When the (010) surface of MoCr (space group Cmmm) (12.8 Å film) is calculated with TASK, the density of states within about 0.2 eV of the Fermi level is 0.696 states/eV per atom.

We ran HSE on a (001)-oriented surface of V₂Ni₃ (space group Cmcm) (6.1 Å film) and found that its density of states within about 0.2 eV of the Fermi level is 0.370 states/eV per atom, its spin polarisation near the Fermi level is 3.54 % and its largest spin moment on one atom is 2.144 μB.

When a (10-10)-oriented surface of LuIrSn (space group P-62m) (12.9 Å film) is calculated with optB88-vdW (remark: doubtful), the density of states within about 0.2 eV of the Fermi level is 0.625 states/eV per atom.

We ran r²SCAN+rVV10 on a (11-20)-oriented surface of CoPt₂Ni₂Si₄ (space group P3m1) (7.8 Å film) and found that its density of states within about 0.2 eV of the Fermi level is 0.592 states/eV per atom.

We ran r²SCAN+SOC on a (001)-oriented surface of TiPd₂ (space group I4/mmm) (17.2 Å film) and found that its density of states within about 0.2 eV of the Fermi level is 0.811 states/eV per atom.

When a (001)-oriented surface of ScFe₄As₂ (space group P4₂/mnm) (9.3 Å film) is calculated with r²SCAN, the density of states within about 0.2 eV of the Fermi level is 0.735 states/eV per atom, the spin polarisation near the Fermi level is -43.86 % and the largest spin moment on one atom is 2.783 μB.

We ran rev-vdW-DF2 on PtPdTe₃S (space group P3m1) (remark: doubtful: the average over energy may be far from the value at the Fermi level itself, and can even change the other way) and found that its density of states within about 0.2 eV of the Fermi level is 0.506 states/eV per atom.

We ran r²SCAN on a (10-10)-oriented surface of AuNiBi₂ (space group P-3m1) (11.3 Å film) and found that its density of states within about 0.2 eV of the Fermi level is 0.475 states/eV per atom.

When the (100) surface of Ag5Al3 (space group C2/m) (4.6 Å film) is calculated with TM, the density of states within about 0.2 eV of the Fermi level is 0.382 states/eV per atom.

When a (10-10)-oriented surface of Mg₃Pd₂Ag₃ (space group P-62m) (6.3 Å film) is calculated with r²SCAN+SOC (remark: doubtful), the density of states within about 0.2 eV of the Fermi level is 0.320 states/eV per atom.

When a (110)-oriented surface of Pd₈Ag (space group I4/mmm) (11.7 Å film) is calculated with r²SCAN, the density of states within about 0.2 eV of the Fermi level is 1.639 states/eV per atom.

When a (11-20)-oriented surface of MgIn₂As₂ (space group P6₃/mmc) (8.1 Å film) is calculated with GGA-PBEsol (remark: doubtful), the density of states within about 0.2 eV of the Fermi level is 0.121 states/eV per atom.

We ran LDA on NaFe₂Sb₂ (space group I4/mmm) and found that its density of states within about 0.2 eV of the Fermi level is 0.511 states/eV per atom, its spin polarisation near the Fermi level is 12.27 % and its largest spin moment on one atom is 2.216 μB.

When LiC6 (space group P6/mmm) is calculated with GGA-PBEsol, the density of states within about 0.2 eV of the Fermi level is 0.160 states/eV per atom.

When InAu₂SnBi (space group C2/m) is calculated with LDA (VWN), the density of states within about 0.2 eV of the Fermi level is 0.411 states/eV per atom.

We ran HSE on the (10-10) surface of Mg2RhSi (space group P63/mmc) (7.2 Å film) and found that its density of states within about 0.2 eV of the Fermi level is 0.410 states/eV per atom.